First-principles data

| formula | system | method | Hf–O(leaving group) Wiberg bond index | IAO charge on the central Hf atom [e] | leaving O atom charge (IAO) [e] |
|---|---|---|---|---|---|
| TS of Hf-O bond scission in HfF3-OHf(OH)3 (HfO2 cluster model) via acid hydrolysis by H3O⁺ in aqueous solution | 3 further explicit waters, etchant at 1 mol/L, hydrolysis; at this point: Hf-O breaks | ωB97M-V/SMD//B3LYP-D4 | 0.07 | 1.97 | -0.68 |
| third transition state in the aqueous cleavage of the Hf-O bond of Hf(OH)3-OTi(OH)3 (a cluster model of doped or mixed HfO2) by HF with H3O⁺ | 3 further explicit waters, etchant at 1 mol/L, its parts already together, a path on which the metal first binds the new group; at this point: Hf-O breaks | ωB97M-V/SMD//B3LYP-D4 | 0.10 | 1.82 | -0.79 |